DFT results

DD-PBE0 on HSE06 geometries predicts that Cu substituting for B in cubic boron nitride (charge +1, spin 3/2, about Td symmetry, nucleus: Cu with 4 N at 1.80 Å, part of the defect and with the most spin) (remark: transition-metal guests' couplings missed their lab check; much of the isotropic part may be the PAW potential's error; the orbital term is left out, and may be large) has an isotropic ⁶³Cu hyperfine coupling a of -228 MHz.
DFT-HSE06 gives a Cu–N defect pair (Cu_i–N_O) in α-Al2O3 (space group #167) (charge +2, spin 1, about C1 symmetry, nucleus: Cu with 5 O at 1.93 to 2.01 Å, 1 N at 1.94 Å and 2 Al at 2.26 to 2.28 Å, part of the defect and with the most spin) (remark: transition-metal guests' couplings missed their lab check; much of the isotropic part may be the PAW potential's error; the orbital term is left out, and may be large) an isotropic ⁶³Cu hyperfine coupling a of -229 MHz.